First-principles data

compound, symmetry, method, result
TiTa₂Mo, "Immm, #71", r2SCAN meta-GGA, Allen-Dynes logarithmic average frequency ωln calculated with the r2SCAN functional 16.5 meV; r2SCAN London penetration depth λL in the clean limit 43 nm; clean-limit coherence length (r2SCAN) 97 nm; superconducting gap variation over the Fermi surface (r2SCAN) 41 %; λ⟨ω²⟩ (r2SCAN) 239 meV²
HfTi₄N₄, "C2/m, #12", r2SCAN meta-GGA, Allen-Dynes logarithmic average frequency ωln calculated with the r2SCAN functional 31.2 meV; r2SCAN London penetration depth λL in the clean limit 75 nm; clean-limit coherence length (r2SCAN) 25 nm; superconducting gap variation over the Fermi surface (r2SCAN) 61 %; λ⟨ω²⟩ (r2SCAN) 1177 meV²
CsCl-type CaPd, Pm-3m, r2SCAN meta-GGA, Allen-Dynes logarithmic average frequency ωln calculated with the r2SCAN functional 9.3 meV; λ⟨ω²⟩ 28.1 meV²
InZr₄N₃, "P6₃/mmc, #194", r2SCAN meta-GGA, Allen-Dynes logarithmic average frequency ωln calculated with the r2SCAN functional 27.6 meV; r2SCAN London penetration depth λL in the clean limit 93 nm; clean-limit coherence length (r2SCAN) 1990 nm; λ⟨ω²⟩ (r2SCAN) 512 meV²
CaTi₂N₃, "P-3m1, #164", r2SCAN meta-GGA, Allen-Dynes logarithmic average frequency ωln calculated with the r2SCAN functional 29.0 meV; r2SCAN London penetration depth λL in the clean limit 68 nm; clean-limit coherence length (r2SCAN) 30 nm; superconducting gap variation over the Fermi surface (r2SCAN) 22 %; λ⟨ω²⟩ (r2SCAN) 1086 meV²
platinum digermanide (PtGe₂), "Pnnm, #58", r2SCAN meta-GGA, Allen-Dynes logarithmic average frequency ωln calculated with the r2SCAN functional 12.7 meV; r2SCAN London penetration depth λL in the clean limit 55 nm; clean-limit coherence length (r2SCAN) 1127 nm; λ⟨ω²⟩ (r2SCAN) 127 meV²
MgZr₄N₅, "I4/m, #87", r2SCAN meta-GGA, Allen-Dynes logarithmic average frequency ωln calculated with the r2SCAN functional 33.7 meV; r2SCAN London penetration depth λL in the clean limit 41 nm; clean-limit coherence length (r2SCAN) 300 nm; superconducting gap variation over the Fermi surface (r2SCAN) 68 %; λ⟨ω²⟩ (r2SCAN) 907 meV²
MgTi₂N₃, "P-3m1, #164", r2SCAN meta-GGA, Allen-Dynes logarithmic average frequency ωln calculated with the r2SCAN functional 29.5 meV; r2SCAN London penetration depth λL in the clean limit 66 nm; clean-limit coherence length (r2SCAN) 30 nm; superconducting gap variation over the Fermi surface (r2SCAN) 21 %; λ⟨ω²⟩ (r2SCAN) 1137 meV²
BiSc₃Te₂, "R-3m, #166", r2SCAN meta-GGA, Allen-Dynes logarithmic average frequency ωln calculated with the r2SCAN functional 16.0 meV; λ⟨ω²⟩ (r2SCAN) 83 meV²
ZrTaN, "P4/nmm, #129", r2SCAN meta-GGA, Allen-Dynes logarithmic average frequency ωln calculated with the r2SCAN functional 22.9 meV; r2SCAN London penetration depth λL in the clean limit 46 nm; clean-limit coherence length (r2SCAN) 279 nm; superconducting gap variation over the Fermi surface (r2SCAN) 176 %; λ⟨ω²⟩ (r2SCAN) 564 meV²
Ta₃Mo, "Immm, #71", r2SCAN meta-GGA, Allen-Dynes logarithmic average frequency ωln calculated with the r2SCAN functional 14.7 meV; r2SCAN London penetration depth λL in the clean limit 37 nm; clean-limit coherence length (r2SCAN) 269 nm; superconducting gap variation over the Fermi surface (r2SCAN) 51 %; λ⟨ω²⟩ (r2SCAN) 166 meV²
TiNbC₂, "R-3m, #166", r2SCAN meta-GGA, Allen-Dynes logarithmic average frequency ωln calculated with the r2SCAN functional 36.4 meV; r2SCAN London penetration depth λL in the clean limit 42 nm; clean-limit coherence length (r2SCAN) 120 nm; superconducting gap variation over the Fermi surface (r2SCAN) 37 %; λ⟨ω²⟩ (r2SCAN) 1313 meV²
BaHg, "Pm-3m, #221", r2SCAN meta-GGA, Allen-Dynes logarithmic average frequency ωln calculated with the r2SCAN functional 6.0 meV; r2SCAN London penetration depth λL in the clean limit 48 nm; clean-limit coherence length (r2SCAN) 1775 nm; λ⟨ω²⟩ (r2SCAN) 23 meV²
Zr₃Rh₃In, "Cmcm, #63", r2SCAN meta-GGA, Allen-Dynes logarithmic average frequency ωln calculated with the r2SCAN functional 11.6 meV; intrinsic London penetration depth 70 nm; clean-limit coherence length (r2SCAN) 740 nm; λ⟨ω²⟩ (r2SCAN) 97 meV²
V₃W₅, "P4/mmm, #123", r2SCAN meta-GGA, Allen-Dynes logarithmic average frequency ωln calculated with the r2SCAN functional 20.9 meV; λ⟨ω²⟩ (r2SCAN) 145 meV²
Zr₈O₃N₂, "C2/m, #12", r2SCAN meta-GGA, Allen-Dynes logarithmic average frequency ωln calculated with the r2SCAN functional 23.2 meV; λ⟨ω²⟩ (r2SCAN) 287 meV²
Hf2CBi, P63/mmc, r2SCAN meta-GGA, Allen-Dynes logarithmic average frequency ωln calculated with the r2SCAN functional 11.4 meV; r2SCAN London penetration depth λL in the clean limit 43 nm; clean-limit coherence length (r2SCAN) 614 nm; superconducting gap variation over the Fermi surface (r2SCAN) 65 %; λ⟨ω²⟩ (r2SCAN) 256 meV²
Zr6AgIn, Pm-3, r2SCAN meta-GGA, Allen-Dynes logarithmic average frequency ωln calculated with the r2SCAN functional 14.7 meV; r2SCAN London penetration depth λL in the clean limit 73 nm; clean-limit coherence length (r2SCAN) 243 nm; superconducting gap variation over the Fermi surface (r2SCAN) 35 %; λ⟨ω²⟩ (r2SCAN) 131 meV²
CaTi₃N₄, "R-3m, #166", r2SCAN meta-GGA, Allen-Dynes logarithmic average frequency ωln calculated with the r2SCAN functional 28.5 meV; r2SCAN London penetration depth λL in the clean limit 66 nm; clean-limit coherence length (r2SCAN) 102 nm; superconducting gap variation over the Fermi surface (r2SCAN) 71 %; λ⟨ω²⟩ (r2SCAN) 856 meV²
Tb2SeS, I41/amd, r2SCAN meta-GGA, Allen-Dynes logarithmic average frequency ωln calculated with the r2SCAN functional 9.3 meV; r2SCAN London penetration depth λL in the clean limit 45 nm; clean-limit coherence length (r2SCAN) 129 nm; superconducting gap variation over the Fermi surface (r2SCAN) 53 %; λ⟨ω²⟩ (r2SCAN) 151 meV²